DFT results

Y₄SbBi₃ [P2/c, No. 13], As substitutional on Bi (site 3 of 3), sublattice concentration 1/12
functional: r²SCAN
substitution energy E_sub: -1.1 eV

Sr3V2O8 [R-3m], P substituting for O (5-fold site), 1 in 32
functional: HSE
substitution energy E_sub: 6.2 eV

TaMo₆ (0001) surface [R-3m, No. 166], 12.7 Å slab
functional: MACE-MPA-0 (machine-learned potential)
surface energy γ: 3.4 J m⁻²

NbW (111) surface [Fd-3m, No. 227], 11.1 Å slab
functional: HISS
remark: doubtful: it includes the strain energy of another functional's geometry
surface energy γ: 3.4 J m⁻²

BaZnAl₃ [I-4m2, No. 119]
functional: MACE-MPA-0 (machine-learned potential)
remark: without LO-TO splitting
highest Γ-point phonon frequency: 287 cm⁻¹

rock-salt YP [Fm-3m, No. 225], Te substitutional on P, sublattice concentration 1/16
functional: MS-PBEl
electronic DOS in a window of about ±0.4 eV centered on the Fermi energy: 0.113 states/eV per atom

VCrIr6 [P-6m2]
functional: SCAN
electronic DOS in a window of about ±0.4 eV centered on the Fermi energy: 0.593 states/eV per atom

cubic Mg₂Si, Ge substitutional on Mg, sublattice concentration 1/16
functional: GGA-PBEsol
computed gap between the highest occupied and lowest unoccupied levels: 0.000 eV